Calculated properties

Crystal; Space group; Functional; Volume [Å³/atom]
HgIn4As4Te; R3m; HISS; 29.1